Q: What does rev-vdW-DF2 give for an adlayer of CN on Al/Cu-terminated θ-CuAl2(101) (1.41 nm² cell) (remark: the surface itself rearranges; at best metastable in rev-vdW-DF2)?
A: The work function at a coverage of 5.7 per nm² is 5.31 eV and the adsorbate Bader charge, averaged over the adlayer, at 5.7 adsorbates/nm² is -0.98 e.

Q: What does rev-vdW-DF2//r²SCAN+rVV10 give for F/Rh(100) with 20.9 F atoms nm⁻² adsorbed on the originally clean surface (lateral cell area of 1.15 nm²) (remark: a rebuilt layer, which a real surface needn't reach; its electronic state is in doubt; r2SCAN+rVV10 missed its lab check on level shifts; r2SCAN+rVV10's magnetism here may be an artefact)?
A: The work function (WF) is 8.41 eV and the ΔWF vs. unmodified surface is 3.03 eV.

Q: What does PBEsol on rescaled r²SCAN geometries give for a free-standing 2.98 nm thick (001) film of TiSi2 in Fddd (with a the shortest axis and c the longest, 14 atomic layers, with 5.1 H atoms/nm² adsorbed in an ordered layer on the top face) (remark: this method missed its lab check on elements' work functions)?
A: The work function Φ averaged over both faces is 3.84 eV.

Task: estimate the PBEsol on rescaled r²SCAN geometries result for a free-standing (110) nanofilm (thickness 1.14 nm) of WSi2 in #139 (5-atomic-layer slab, ordered H adsorption on the top side at a coverage of 5.6 × 10¹⁴ atoms/cm²) (remark: this method missed its lab check on elements' work functions).
Answer: work function Φ averaged over both faces 4.79 eV

Q: What does r²SCAN give for an unsupported nanowire of diameter 0.74 nm with its axis along [001], made of Cu3Al in #59 (16-atom periodic unit of composition Al4Cu12, a shorter than b) (remark: this method missed its lab check on elements' work functions)?
A: The WF is 4.51 eV.

Task: estimate the r²SCAN+rVV10 result for NiSi(010) (Pnma, b < a and b < c) with 14.2 O atoms per nm² adsorbed on the clean surface (lateral cell area of 1.13 nm²) (remark: a rebuilt layer, which a real surface needn't reach; the starting surface has a lower form).
Answer: work function (WF) 5.58 eV and ΔWF vs. unmodified surface 0.79 eV

Task: estimate the rev-vdW-DF2 result for an adlayer of CH3 on the Al-terminated (110) surface of D0₂₃-type ZrAl3 (simulation cell of 1.47 nm² in the surface plane) (remark: the surface itself rearranges; at best metastable in rev-vdW-DF2; may be far too high, as forms that rebuild the surface were set aside).
Answer: work function at a coverage of 12.2 per nm² 4.28 eV and adsorbate Bader charge, averaged over the adlayer, at 12.2 adsorbates/nm² -0.76 e

Q: What does RPBE on rescaled PBEsol geometries give for a free-standing (110) nanofilm (thickness 1.84 nm) of Ni in #225 (15-layer slab) (remark: this method missed its lab check on elements' work functions)?
A: The WF is 4.28 eV.